DFT (LDA) run on O8Sr2Zr3 (space group C2/m), at 12 GPa finished: calculated minimum direct band gap = 4.101 eV
DFT (LDA) run on Cd3Mg3S2Se4 (space group P3m1), -3% uniaxial strain along [11-20], other dimensions held finished: calculated minimum direct band gap = 1.168 eV
WC run on MnBi2S4 (space group C2/m), spins alternating (001) planes finished: calculated minimum direct band gap = 0.840 eV
HSE06+D3 run on dimorphite (As4S3) finished: calculated minimum direct band gap = 2.970 eV
WC run on CaF6RbRh (space group F-43m) finished: calculated minimum direct band gap = 2.066 eV
DFT-HSE06 run on OZn (space group R3m) finished: calculated minimum direct band gap = 2.448 eV [observed: OZn (wurtzite, P63mc): band gap = 3.37 eV (bulk)]
r2SCAN0 run on PS2 (space group C2) finished: calculated minimum direct band gap = 4.070 eV
DD-RSH-CAM run on MgGa2SnN4 (space group Pmm2), -1.2% uniaxial strain along [010] finished: calculated minimum direct band gap = 1.914 eV
DFT-PBEsol run on Cd3Pb3S2Se4 (space group P3m1) finished: calculated minimum direct band gap = 1.289 eV
vdW-DF-cx run on MgSc2Se6Si (space group R-3) finished: calculated minimum direct band gap = 0.712 eV
SCAN run on SrGeBr6 (space group R-3m) finished: calculated minimum direct band gap = 0.886 eV
SCAN0 run on PbSe2Zn (space group Pmc2_1) finished: calculated minimum direct band gap = 3.149 eV, median optical transition energy = 5.894 eV
HSE06+D3 run on H3LiO2 (space group C2/m), -0.75% (001) biaxial strain finished: calculated minimum direct band gap = 7.075 eV, reciprocal of the direction-averaged inverse hole effective mass = 3.173 m₀, strain energy Es = 0.241 meV per atom, mean in-plane stress (negative in compression) = -0.475 GPa
DFT-HSE06 run on Cu3K2P2Rb (space group R-3m), uniaxially strained by +1.5% along [11-20] finished: calculated minimum direct band gap = 2.053 eV, strain energy Es = 0.436 meV per atom, uniaxial stress (tension positive) = 0.377 GPa
r2SCAN-L run on CaSe2 (space group C2/c) finished: calculated minimum direct band gap = 0.671 eV
B1WC run on Pb2Se4SnZn (space group Pm) finished: calculated minimum direct band gap = 1.252 eV
DFT-PBEsol run on Sr2AgO2I (space group R-3m) finished: calculated minimum direct band gap = 2.811 eV
r2SCAN+D3(BJ) run on C8H7BrO2 (space group P-1), at 4 GPa finished: calculated minimum direct band gap = 2.284 eV
HSE06+D3(BJ) run on S4Se6Zr5 (space group P3m1) finished: calculated minimum direct band gap = 1.742 eV
DD-RSH-CAM run on I2KTl (space group R-3m), at 8 GPa finished: calculated minimum direct band gap = 4.122 eV
DFT-PBEsol run on Au4B4SSe6Te (space group P1), in the unit cell of Ag4B4TeSSe6 finished: calculated minimum direct band gap = 0.959 eV
DD-RSH-CAM run on O2Sr (space group I4/mmm), at 3 GPa finished: calculated minimum direct band gap = 6.586 eV
N12-SX run on LiO6Pb2Sc (space group R3) finished: calculated minimum direct band gap = 2.294 eV
SCAN0 run on Al4NP2As (space group P3m1), on the lattice of Ga4NP2As finished: calculated minimum direct band gap = 1.373 eV
AM05 run on Se3Sr2 (space group P-1) finished: calculated minimum direct band gap = 1.126 eV
DFT-r2SCAN run on HfZr2Ti2O10 (space group R3m), at 10 GPa finished: calculated minimum direct band gap = 2.281 eV
DFT-HSE06 run on H4PdSr2 (space group I4/mmm), in the unit cell of Ca2PdH4 finished: calculated minimum direct band gap = 1.982 eV
RS-DDH run on InOS2Y (space group P4/nmm) finished: calculated minimum direct band gap = 2.325 eV
DFT-HSE06 run on 8H-SiC (space group P63mc) finished: calculated minimum direct band gap = 3.892 eV, median optical transition energy = 8.892 eV [observed: SiC (3C, F-43m): smallest direct gap = 6.0 eV (298 K)]
DFT-r2SCAN run on GaLiS4Zn2 (space group I-42m), -2.4% (100) biaxial strain finished: calculated minimum direct band gap = 3.168 eV
GLLB-SC run on Al4As2CdP2S (space group Pm), +0.75% (001) biaxial strain finished: calculated minimum direct band gap = 2.788 eV
HISS+SOC run on Cd2Pb3S5 (space group I4/mmm), +0.75% (100) biaxial strain finished: calculated minimum direct band gap = 0.884 eV, reciprocal of the direction-averaged inverse hole effective mass = 0.213 m₀